We ran r²SCAN on the point defect $\mathrm{As_{Se}}$ (next to 2 Ac, 3 Rb and 1 Y) in Rb$_2$AcYSe$_4$ [P2/m, no. 10] (substituted fraction x = 1/16) and found that its net spin magnetization integrated over the cell is 0.999 μ_B and its largest on-site spin moment is 0.337 μ_B.
We ran DFT-LDA on Mg substituting for Ti (site 2 of 2) in Ti4InC2P [P-6m2] (1 in 16) (remark: doubtful: it includes the strain energy of another functional's geometry) and found that its energy of substitution is 2.37 eV.
We ran rVV10 on a 2D sheet of Ni$_5$SiSe$_2$ [I4/mmm, no. 139] (2-layer) and found that its cleavage energy is 0.61 J m⁻².
We ran PET-MAD-S 1.6 (machine-learned potential) on Ti$_8$AlSb$_2$ [C2/m, no. 12] and found that its isotropic shear modulus μ (Hill approximation) is 39.48 GPa, its aggregate Young's modulus Y (VRH) is 103.9 GPa, its polycrystalline Poisson's ratio ν (Hill average) is 0.315, its v$_L$ (polycrystal) is 5.165 km/s, its aggregate shear-wave velocity V$_S$ is 2.682 km/s and its Debye temperature from elastic constants is 341.1 K.
We ran HISS on Ca$_3$La$_2$(11$\bar{2}$0) [R$\bar{3}$m, no. 166] (slab thickness = 3.7 Å) (remark: doubtful: it includes the strain energy of another functional's geometry) and found that its surface energy σ is 0.71 J m⁻².
We ran r2SCAN+rVV10 on Mg substituting for V (site 1 of 3) in TiV3O6 [R3m] (1 in 9) (remark: doubtful: the cells may be in different spin or electronic states, so their differences needn't come from the stated change) and found that its electronic DOS in a window of about ±0.4 eV centered on the Fermi energy is 0.344 states/eV per atom.
We ran GGA-PBEsol on the point defect $\mathrm{V_{Sn}}$ (q = 0) (site 1 of 2) in HfSn$_3$O$_8$ [Immm, no. 71] (simulation box of 24 atoms) and found that its calculated HOMO-LUMO gap is 0.000 eV.
We ran HISS on the (11-20) surface of YNi4GaAl2 [R-3m] (4.0 Å film) (remark: doubtful: it includes the strain energy of another functional's geometry) and found that its surface energy σ is 1.76 J m⁻².
When the point defect $\mathrm{V_{Os}}$ (q = 0) in Sr$_2$TiOsO$_6$ [Fm$\bar{3}$m, no. 225] (simulation box of 40 atoms) is calculated with r²SCAN, the mean outward relaxation of the nearest neighbours around the defect is 0.123 Å and the maximum host-atom displacement is 0.264 Å.
When Ba$_8$Ir$_4$AlGa$_3$ [R3m, no. 160] is calculated with HSE, the formation energy is -0.43 eV/atom.
When Zr$_6$N$_2$O(0 0 1) [Pnnm, no. 58] (slab thickness = 14.6 Å) is calculated with DFT-LDA, the calculated bandgap energy is 0.00 eV.
When Cd substituting for Ga in Hf6RuGa2 [P-62m] (1 in 6) is calculated with r²SCAN (remark: doubtful), the energy of substitution is 1.55 eV.
We ran HSE06+D3 on a sheet of MgCd2Cl6 [C2/m] (3 layers) and found that its cleavage energy is 0.16 J m⁻².
When B substituting for Al in Zr5AlSn3 [P63/mcm] (1 in 4) is calculated with DFT-LDA, the electronic DOS in a window of about ±0.4 eV centered on the Fermi energy is 0.675 states/eV per atom.
When the point defect $\mathrm{Nb_{Hf}}$ in HfSb [P2$_1$3, no. 198] (substituted fraction x = 1/16) is calculated with r²SCAN, the energy of substitution is 0.72 eV.
We ran HISS on the (11-20) surface of HfTiPd4Al2 [P-6m2] (8.4 Å film) and found that its calculated bandgap energy is 0.00 eV.
When orthorhombic BaVS$_3$ is calculated with PBEsol+DMFT, the maximum PM-phase persistent d-shell moment is 0.716 μ_B, the maximum short-time (τ = 0) d-shell moment is 1.842 μ_B and the quasiparticle mass renormalization is 1.687.
We ran GGA-PBEsol on the (10-10) surface of Ca2YGa6 [P6/mmm] (6.3 Å film) (remark: doubtful) and found that its mean nearest-neighbour distance is 2.731 Å, its slab thickness d between the centres of the outermost atoms is 4.504 Å and its min. internuclear distance is 2.506 Å.
We ran GGA-PBEsol on TaRhP(0 0 1) [Pnma, no. 62] (slab thickness = 7.1 Å) and found that its vacuum work function is 4.28 eV.
We ran DFT-LDA on the point defect $\mathrm{Br_{Se}}$ (next to 6 Bi) in Bi$_5$SbSe$_2$Te$_7$ [P1, no. 1] (substituted fraction x = 1/4) (remark: doubtful: it includes the strain energy of another functional's geometry) and found that its energy of substitution is -0.28 eV.
When ScAsTe [P4/nmm, no. 129] is calculated with HSE, the electronic DOS in a window of about ±0.4 eV centered on the Fermi energy is 0.255 states/eV per atom.
We ran DD-RSH-CAM on the point defect $\mathrm{V_{Ga}}$ (q = 0) (site 2 of 3) in Sc$_4$InGa$_3$N$_8$ [P3m1, no. 156] (simulation box of 48 atoms) and found that its net spin magnetization integrated over the cell is 3 μ_B and its largest on-site spin moment is 0.713 μ_B.
When Sr$_2$MgSb$_2$(0 1 0) [Cmc2$_1$, no. 36] (slab thickness = 8.8 Å) is calculated with TASK, the calculated lowest direct band-gap energy E$_{dir}$ is 1.912 eV.
We ran GW (G0W0@PBEsol) on rock salt SrO [Fm$\bar{3}$m, no. 225] and found that its calculated bandgap energy is 4.92 eV. In the lab, it shows a band gap of 5.8 eV.
We ran HSE on the (100) surface of YPd3Au4 [Immm] (7.9 Å film) and found that its calculated bandgap energy is 0.00 eV.
When LaY$_2$In$_6$(10$\bar{1}$0) [P6/mmm, no. 191] (slab thickness = 22.1 Å) is calculated with MS-PBEl (remark: doubtful), the electronic DOS in a window of about ±0.2 eV centered on the Fermi energy is 0.483 states/eV per atom.
We ran PBEsol+DMFT on the (0001) surface of Fe6Ga [R-3m] (5.7 Å film) and found that its maximum PM-phase persistent d-shell moment is 2.723 μ_B and its maximum short-time (τ = 0) d-shell moment is 2.858 μ_B.
We ran PET-OMat-S (machine-learned potential) on MgLa$_3$Al [Cmcm, no. 63] and found that its min. optical phonon freq. at Γ (imag. as negative) is 35.93 1/cm.
When Au(0001) [R$\bar{3}$m, no. 166] (slab thickness = 7.1 Å) is calculated with r²SCAN, the electronic DOS in a window of about ±0.2 eV centered on the Fermi energy is 0.298 states/eV per atom.
We ran GGA-PBEsol on the point defect $\mathrm{Bi_{Te}}$ (site 2 of 4) in Te [P2$_1$2$_1$2$_1$, no. 19] (substituted fraction x = 1/32) and found that its energy of substitution is 0.24 eV.
When SrMgAl$_3$ [I$\bar{4}$m2, no. 119] is calculated with r²SCAN, the electronic DOS in a window of about ±0.4 eV centered on the Fermi energy is 0.276 states/eV per atom.
We ran optB88-vdW on a (010) thin film of PtCoGe (~9 Å thick, indexed on the ordered crystal's axes) and found that its vacuum work function is 5.13 eV.